PBEsol predicts that a (110) slab of cubic Cs2RbAsF6 [Fm-3m, cubic] (13.3 Å film) has an IP of 5.05 eV.
HSE06@PBE predicts that a freestanding sheet of rhombohedral cadmium dichloride [R-3m, rhombohedral] (5 layers) has an IP of 8.87 eV.